| compound | symmetry | case | method | unit-cell edge length a [Å] | lattice parameter c [Å] |
|---|---|---|---|---|---|
| SrMg₂As₂ | P-3m1, no. 164 | ε_biaxial = -3%, strain plane (0001) in the ordered-cell basis | DFT-PBE | 4.311 | 7.572 |